First-principles data

compound  functional  area-specific resistance (ASR) [fΩ m²]
Cu Σ5(310) GB + V_Cu (tight site)  r2SCAN (CP2K, on a learned potential's structure, mesh ang: 28, transmission mesh ang: 130)  0.164